Calculated properties

β-silicon nitride (P63/m), point defect C(N), 3-fold Si-coordinated N site, mean distance 1.73 Å, total magnetic moment 1 μB for q = 0 and 0 μB for q = -1, metastable configuration for q = -1 / HSE06 + one-dimensional multiphonon theory (remark: other routes probably dominate; such values missed their lab check badly, and real capture can be far faster) / direct multiphonon capture cross-section at 300 K (hole capture at charge -1) 1.3e-18 cm² / direct multiphonon capture cross-section at 150 K (hole capture at charge -1) 1.8e-18 cm² / direct multiphonon capture cross-section at 450 K (hole capture at charge -1) 1.8e-18 cm² / direct multiphonon capture coefficient at 300 K (hole capture at charge -1) 1.5e-11 cm³/s / activation energy of the capture cross-section near 300 K (hole capture at charge -1) 0.00 eV
4H-SiC (P63mc), Ta on Si's site, on the quasi-cubic site of Si, net spin 0 μB at charge +1 and 1 μB at charge 0 / r2SCAN + one-dimensional multiphonon theory with HSE06 coupling (remark: from an extrapolated curve; other routes probably dominate; depends on where the coupling is taken; such values missed their lab check badly, and real capture can be far faster) / direct multiphonon capture cross-section at 300 K (electron capture at charge +1) 1.2e-16 cm²
baddeleyite-type hafnium oxide, point defect Zr(Hf), net spin moment: 0 μB for charge 0, 1 μB for charge -1 / DD-r2SCAN + one-dimensional multiphonon theory with HSE06 coupling (remark: from an extrapolated curve; near or past the s-wave limit, so it only shows fast capture; such values missed their lab check badly, and real capture can be far faster) / direct multiphonon capture cross-section at 300 K (electron capture at charge 0) 5e-14 cm²
alpha-gallium nitride, point defect Li(Ga), net spin moment: 1 μB for charge -1, 0 μB for charge -2 / HSE06 + one-dimensional multiphonon theory (remark: the carrier changes its orbital on the way; such values missed their lab check badly, and real capture can be far faster) / direct multiphonon capture cross-section at 300 K (electron capture at charge -1) 2.4e-23 cm² / direct multiphonon capture cross-section at 150 K (electron capture at charge -1) 1.1e-24 cm² / direct multiphonon capture cross-section at 450 K (electron capture at charge -1) 2.6e-22 cm² / direct multiphonon capture coefficient at 300 K (electron capture at charge -1) 6.2e-16 cm³/s / activation energy of the capture cross-section near 300 K (electron capture at charge -1) 0.14 eV
silicon-I, V(Si)-Li(i), net spin moment: 3 μB for charge 0, 2 μB for charge -1 / HISS + one-dimensional multiphonon theory with HSE06 coupling (remark: the spin is unsure; from an extrapolated curve; other routes probably dominate; such values missed their lab check badly, and real capture can be far faster) / direct multiphonon capture cross-section at 300 K (hole capture at charge -1) 1.8e-23 cm²